Computed values

## triclinic HfWO5 [P-1, #2]
HSE06+D3 results
calculated direct band gap: 4.66 eV
ρ: 8.81 g/cm^3

## orthorhombic CrF5 (chromium(V) fluoride) [Pbcm, #57]
r2SCAN+U+rVV10 results
calculated direct band gap: 1.09 eV

## monoclinic Mn4O5(OH)3 [Cm, #8]
r2SCANh results
calculated direct band gap: 2.01 eV
ρ: 4.57 g/cm^3
decomposition energy (negative if stable): 27 meV per atom

## tetragonal NbO2 (niobium(IV) oxide) [P4_2/n, #86]
r2SCANh results
calculated direct band gap: 1.66 eV
ρ: 4.82 g/cm^3
decomposition energy (negative if stable): 125 meV per atom
lab value: NbO2 (tetragonal, I41/a): density 5.9 g/cm³ (theoretical density)

## monoclinic BeV2O6 [C2, #5]
hybrid DFT (HSE06) results
calculated direct band gap: 3.92 eV
ρ: 2.53 g/cm^3
decomposition energy (negative if stable): -28 meV per atom

## GaSn3S7 [R-3]
hybrid DFT (HSE06) results
calculated direct band gap: 1.15 eV

## Zr2ON2 [Immm]
DFT (r2SCAN) results
calculated direct band gap: 1.36 eV

## orthorhombic LiBe4P3 [Cmcm, #63]
hybrid DFT (HSE06) results
calculated direct band gap: 2.15 eV